Computed values

1. C40 NbSi2, (0001) surface, 6.6 Å thick film: DFT (PBE) work function 4.07 eV; vs lab value: NbSi2 (P6222): work function 4.19 eV (298 K)
2. Al3Sb2As [P3m1], (11-20) surface, 4.3 Å thick film: SCAN electron affinity 3.72 eV
3. SnGeSi [C2]: PET-MAD-S 1.6 (machine-learned potential) volume 25.5 Å³ per atom
4. Pt3NiSi4 [Pm], Ge substituting for Si (next to 2 Ni and 4 Pt), 1 in 16: DFT (PBEsol) substitution energy 0.54 eV
5. IrRhPt2O8 [Immm]: DFT (PBE) density of states within about 0.4 eV of the Fermi level 0.555 states/eV per atom, spin polarisation near the Fermi level -0.89 %, largest spin moment on one atom 0.228 μB, energy of mixing from RhPtO4 and IrPtO4 in the Cmmm structure -7.627 meV/atom
6. ScAlO3 [R3m], (11-20) surface, 9.6 Å thick film: SevenNet-l3i5+D3(BJ) (machine-learned potential) surface energy 1.66 J/m²
7. Mg2GeSiN4 [Pc]: DFT (PBEsol) electron effective mass 0.30 electron masses
8. ZrTi2N2O [I4mm], (110) surface, 8.7 Å thick film: r2SCAN meta-GGA density of states within about 0.2 eV of the Fermi level 0.495 states/eV per atom
9. Bi2Sb2SeTe5, ultrathin sheet: PBEsol+D3(BJ) ionization energy 5.15 eV
10. YLuV2O8 [I-4m2], (100) surface, 3.6 Å film: DFT (PBE) theoretical smallest direct gap 3.382 eV
11. CoNiSi4 [R-3m], substitutional Pt on the Co site, 1/4 substitution: SCAN density of states within about 0.4 eV of the Fermi level 0.186 states/eV per atom
12. LiGaTe2 [R3m], (11-20) surface, 6.6 Å thick film: r2SCAN meta-GGA electron affinity 4.31 eV
13. hexagonal InGaO3 [P6_3/mmc], (10-10) surface, 5.8 Å thick film: DFT (PBEsol) surface energy 0.90 J/m²
14. Zr2VN3 [P-3m1]: DFT (PBEsol) (remark: doubtful) formation energy -1.65 eV per atom
15. In2GaAsSb2 [P3m1], (11-20) surface, 4.4 Å thick film: r2SCAN meta-GGA electron affinity 3.69 eV
16. TiRuO4 [Cmmm], (010) surface, 6.7 Å thick film: DFT (PBE) work function 5.77 eV
17. PtNiAl3 [Cm], substitutional Si on the Al site (next to 6 Al, 2 Ni and 3 Pt), -0.5% (11-20) epitaxial strain, dopant fraction 1/18: AM05 density of states within about 0.4 eV of the Fermi level 0.232 states/eV per atom
18. CuZr2 [I4/mmm], substitutional Zn on the Cu site, 1/9 substitution: PET-OMat-S (machine-learned potential) substitution energy -0.13 eV
19. HgAl2Se4 [C2], under +3% of biaxial strain in the (110) plane: DFT (PBEsol) lattice constant a 7.969 Å, lattice constant b 11.11 Å, lattice constant c 5.764 Å
20. rocksalt SnTe [Fm-3m], (001) surface, 15.7 Å thick film: DFT (PBEsol) surface energy 0.28 J/m²
21. Si2GeSn [P3m1], neutral Si antisite on the Sn site, 36-atom simulation cell, with respect to the elemental phases: r2SCAN+rVV10 (remark: doubtful: it includes the strain energy of another functional's geometry) formation energy -0.38 eV
22. HfGe2SiO8 [P2]: DFT (PBE) lattice constant a 4.549 Å, lattice constant b 5.320 Å, lattice constant c 4.864 Å
23. Ga2SeS [P-6m2]: PBE0 theoretical widest gap near the Fermi level 2.820 eV, theoretical gap between filled and empty levels 2.820 eV
24. Cd2SSe [R-3m], (11-20) surface, 4.0 Å thick film: DFT (PBE) surface energy 0.30 J/m²